Calculated properties

With WC, we obtain for Ag5Au3CuSn2 (Cm) (remark: doubtful: it includes the strain energy of another functional's geometry) a formation energy referenced to the C2/m phases of Au8CuSn2 and Ag8CuSn2 of 25.53 meV/atom.